Crystal & Symmetry & Case & Theory & Remark & Result & experiment \\
\hline
ZrSSe & P3m1 & free-standing 2D crystal, 1-layer & HSE06@PBE & - & computed band gap 1.5 eV & ZrSSe (P-3m1): band gap = 1.46 eV (single crystal, n-type, approximate) \\
Si & I-43m & neutral F interstitial defect, 46-atom supercell & PBE & - & max. displacement of host atoms 0.761 Å & - \\
NiAg2Al3 & P4/mmm & (110)-oriented surface, slab thickness = 4.2 Å & r2SCAN & doubtful & N(E) within ~0.2 eV of EF 0.276 states/eV per atom & - \\
HfZrO4 & - & slab model of the (010) surface, roughly 10 angstroms thick, using the ordered phase's crystallographic axes, outermost oxygen atoms replaced by sulfur & HSE06@PBE & - & ionisation energy 7.7 eV & - \\
HgZnSeTe & R3m & - & PBEsol & - & volume per atom 28 Å³/atom & - \\
TiVSi4 & P21/m & (010)-oriented surface, slab thickness = 7.1 Å & LDA (VWN) & - & N(E) within ~0.2 eV of EF 0.555 states/eV per atom & - \\
Ge3Si & R3m & Sb-on-Ge substitution (next to 4 Ge), 1 in every 21 substituted & PBE & doubtful & substitution energy 0.8 eV & - \\
AuAg2 & P-3m1 & (0001) surface, 14.5 Å film & PBE & - & work function φ 4.6 eV & - \\